rutile GeO2 in P4_2/mnm, oxygen–germanium divacancy (VO–VGe), charge -1, spin 1/2, about Cs symmetry, nucleus: Ge with 6 O at 1.87 to 1.95 Å, 3.36 Å from the atom with the most spin / HSE06 (remark: the isotropic part lacks core polarization) / isotropic ⁷³Ge hyperfine coupling a 0.59 MHz / axial ⁷³Ge hyperfine coupling b (A∥ = a + 2b) -0.06 MHz
zinc-blende Si0.5Ge0.5 in F-43m, pair made of the Si vacancy and a P substitutional on Si (VSi–PSi), an ordered alloy, charge 0, spin 1/2, about C1 symmetry, nucleus: Ge with 1 P at 2.44 Å and 2 Si at 2.48 to 2.49 Å, 3.48 Å from the atom with the most spin / HSE06 (remark: the ground state is unsure; rough, as it's sensitive to the k-mesh; the isotropic part lacks core polarization) / isotropic ⁷³Ge hyperfine coupling a -52.5 MHz / axial ⁷³Ge hyperfine coupling b (A∥ = a + 2b) -1.00 MHz
α-quartz SiO2 in P3221, F on O's site next to Ge on Si's site, charge 0, spin 1/2, about C1 symmetry, nucleus: Ge with 3 O at 1.75 to 1.77 Å, part of the defect and with the most spin / HSE06 (remark: the isotropic part lacks core polarization) / isotropic ⁷³Ge hyperfine coupling a -714 MHz / axial ⁷³Ge hyperfine coupling b (A∥ = a + 2b) -21.9 MHz
α-Al2O3, Ge substitutional on Al (GeAl), charge 0, spin 1/2, about C3 symmetry, nucleus: Ge with 6 O at 1.97 to 2.12 Å, part of the defect and with the most spin / DD-PBE0 on HSE06 geometries (remark: this charge is never the stable one; the isotropic part lacks core polarization) / isotropic ⁷³Ge hyperfine coupling a -1680 MHz / axial ⁷³Ge hyperfine coupling b (A∥ = a + 2b) -0.59 MHz
α-Ge, B–vacancy pair (VGe–BGe), at the measured lattice, charge 0, spin 1/2, about Cs symmetry, nucleus: Ge with 4 Ge at 2.45 to 2.48 Å, 5.95 Å from the atom with the most spin, mean of 2 alike / r²SCAN on HSE06 geometries (remark: sensitive to the k-mesh; rough, as it's sensitive to the k-mesh; the isotropic part lacks core polarization) / isotropic ⁷³Ge hyperfine coupling a -18.5 MHz / axial ⁷³Ge hyperfine coupling b (A∥ = a + 2b) -1.36 MHz
β-Si3N4, pair made of an O substitutional on N and a Ge substitutional on Si (ON–GeSi), charge 0, spin 1/2, on the N site with 3 Si at a mean 1.73 Å, about Cs symmetry, nucleus: Ge with 3 N at 1.84 to 1.86 Å, part of the defect and with the most spin / PBEsol on HSE06 geometries (remark: this charge is never the stable one; the isotropic part lacks core polarization) / isotropic ⁷³Ge hyperfine coupling a -495 MHz / axial ⁷³Ge hyperfine coupling b (A∥ = a + 2b) -19.4 MHz